Calculated properties

According to r2SCAN+rVV10, vanadium (V, which isn't a vacancy) on Ge's site in Ge4SeS3 (P-1) (an ordered alloy, on the 2i site with 3 S neighbours at a mean 2.44 Å) has a Bader charge of the V atom (defect charge +1) of 1.43 e and a Bader charge of the V atom (defect charge 0) of 1.27 e.